InScN2 (space group R-3m), -1.2% biaxial strain in the (0001) plane | DFT (PBEsol) | strain normal to the (0001) plane 0.684 %